Calculated properties

Task: estimate the PET-MAD-S 1.6+D3(BJ) (machine-learned potential) result for RbKO₂ (C2/c).
Answer: lowest optical phonon at the zone centre (negative if imaginary) 67.81 cm⁻¹